InGaAsBi (R3m, No. 160)
functional: PET-OMAD-S (machine-learned potential)
elastic constant C44: 16.98 GPa
highest Gamma-point phonon wavenumber of the calculated cell: 232.2 cm⁻¹

indium gallium sulfide (InGaS2) (P3m1, No. 156)
functional: MACE-MPA-0+D3(BJ) (machine-learned potential)
elastic constant C44: 10.22 GPa
polycrystalline Poisson's ratio ν (Hill average): 0.231